According to r2SCAN, Sn on Zn's site in zinc-blende ZnS [F-43m] (charge +2) has a mean QTAIM charge q(S) of 4 atoms 2.4 Å from the centre of the defect of -0.87 e and a mean QTAIM charge q(Zn) of 11 atoms 3.9 Å from the centre of the defect of 0.94 e.